The Na_{i} defect in α-quartz silica (charge 0, spin 1/2, about C1 symmetry, nucleus: O with 2 Si at 1.60 to 1.61 Å, 3.75 Å from the atom with the most spin) was studied in PBEsol on HSE06 geometries (remark: this charge is never the stable one), where its isotropic ¹⁷O hyperfine coupling a equals -14.0 MHz, its axial ¹⁷O hyperfine coupling b (A∥ = a + 2b) equals -0.81 MHz, its quadrupole coupling eQVzz/h of ¹⁷O equals -5.19 MHz and its net spin on the atom (in its Voronoi cell) equals 0.027 electrons.

Within r2SCAN meta-GGA, an O atom (neighbours Zn at 1.87 Å (which has 4 O), Zn at 1.92 Å (4 O), Zn at 1.94 Å (4 O), Zn at 2.14 Å (5 O); 2.47 Å from the defect) at interstitial H (charge -1; as H on metal; nearest metals Zn at 1.7 Å, Zn at 1.7 Å, Zn at 2.6 Å, Zn at 2.8 Å and Zn at 3.3 Å) in non-crystalline InGaZnO4 (remark: such values missed their lab check; a learned potential made the glass; usually not the lowest form at this charge; includes a lasting rearrangement of the glass) is found to have a quadrupole coupling C_Q of ¹⁷O of 2.89 MHz and a field-gradient asymmetry η of 0.23.

CHCCHCO* → CCCHCO* + H* on Ru(10-11) was studied in rev-vdW-DF2 (remark: not checked against measurements), where its reaction energy (each species adsorbed separately) equals 0.17 eV.

H_{i}-H_{i} in orthorhombic hafnium oxide [Pca21] (charge +1, spin 1/2, about C1 symmetry, nucleus: Hf with 7 O at 2.05 to 2.22 Å, 4.63 Å from the atom with the most spin) was studied in DD-PBE0 on HSE06 geometries (remark: hardly checked against measurements for such a metal; this charge is never the stable one; the electron may be partly the host's own; the orbital term is left out, and may be large; the isotropic part lacks core polarization), where its isotropic ¹⁷⁷Hf hyperfine coupling a equals 35.5 MHz and its axial ¹⁷⁷Hf hyperfine coupling b (A∥ = a + 2b) equals 0.96 MHz.